First-principles data

Pt₂Al₃ in No. 164, isolated 2.08 nm thick (0001) slab, 20-atomic-layer slab, Al-terminated on both sides, unrelaxed spacing of 0.97 Å to the subsurface Pt layer / PBEsol on rescaled r²SCAN geometries (remark: not checked against measurements) / energy per atom relative to the bulk crystal at 0 K 0.154 eV per atom / (E − E_bulk)/A at 0 K (A the nominal surface area) 1.61 J/m2
Re in No. 194, isolated [21̄1̄0] wire in vacuum, 0.74 nm in diameter,, 8 atoms/cell / r2SCAN (remark: not checked against measurements; partly reconstructed from the ideal cut) / energy per atom relative to the bulk crystal at 0 K 1.779 eV per atom / (E − E_bulk)/A at 0 K (A the nominal surface area) 3.57 J/m2
Ru₂Si in No. 62, isolated [001] wire in vacuum, 0.58 nm in diameter,, 15-atom Ru₁₀Si₅ repeat unit / PBEsol on rescaled r²SCAN geometries (remark: not checked against measurements; partly reconstructed from the ideal cut) / energy per atom relative to the bulk crystal at 0 K 1.579 eV per atom / (E − E_bulk)/A at 0 K (A the nominal surface area) 2.84 J/m2
OsSi in No. 221, isolated [100] wire in vacuum, 0.57 nm in diameter,, 6-atom Os₃Si₃ repeat unit / r2SCAN (remark: not checked against measurements; magnetic here, unlike the bulk, perhaps spuriously) / energy per atom relative to the bulk crystal at 0 K 1.512 eV per atom / (E − E_bulk)/A at 0 K (A the nominal surface area) 2.74 J/m2
Pd₂Si in No. 189, isolated 1.68 nm thick (101̄0) slab, 21-atomic-layer slab, Pd-terminated on both sides, unrelaxed spacing of 0.34 Å to the subsurface Si layer / PBEsol on rescaled r²SCAN geometries (remark: not checked against measurements) / energy per atom relative to the bulk crystal at 0 K 0.178 eV per atom / (E − E_bulk)/A at 0 K (A the nominal surface area) 1.72 J/m2
Al₂Sc in No. 227, isolated 1.69 nm thick (110) slab, 13 atomic layers, symmetric Al termination / RPBE on rescaled r²SCAN geometries (remark: not checked against measurements) / energy per atom relative to the bulk crystal at 0 K (excess atoms referenced to Al metal) 0.165 eV per atom / nominal-area surface energy γ (0 K, excess atoms at the chemical potential of bulk Al metal) 1.21 J/m2
Ni₂Si in No. 62, isolated 0.92 nm thick (010) slab, 5-layer slab / RPBE on rescaled r²SCAN geometries (remark: not checked against measurements) / energy per atom relative to the bulk crystal at 0 K 0.263 eV per atom / (E − E_bulk)/A at 0 K (A the nominal surface area) 1.76 J/m2
OsAl in No. 221, isolated 1.48 nm thick (110) slab, 7-layer slab / PBEsol on rescaled r²SCAN geometries (remark: not checked against measurements) / energy per atom relative to the bulk crystal at 0 K 0.307 eV per atom / (E − E_bulk)/A at 0 K (A the nominal surface area) 2.71 J/m2